Within DFT (r2SCAN), interstitial H in amorphous InGaZnO4 of low density (5.24 g/cm³) (charge -1, with H bonded to Ga at 1.62 Å, and 2.50 Å from the nearest O) (remark: a learned potential made the glass; this method's wavenumbers just missed their lab check) is found to have a highest H vibrational frequency in the harmonic approximation of 1627 1/cm and a q_Bader(H) of -0.45 e.